According to r2SCAN-L, SnPb5SeTeS4 (Pm) (remark: doubtful: it includes the strain energy of another functional's geometry) has an energy of mixing from SnPb5SeTe5 and SnPb5SeS5 in the Pm structure of 20.55 meV/atom.